| Formula | Symmetry | Method | Unscreened free-carrier plasma energy ħω_p [eV] | Lowest unscreened intraband plasma energy over electric-field directions [eV] | Lowest plasmon energy [eV] | Localised surface plasmon Q factor (−ε1/ε2) for 633 nm light | Solar absorptivity of the opaque material [%] | Visible transmittance T_vis at a film thickness of 10 nm [%] |
|---|---|---|---|---|---|---|---|---|
| NdZn2 | Imma | DFT-r2SCAN | 3.84 | 3.56 | 12.61 | 0.27 | 40 | 31 |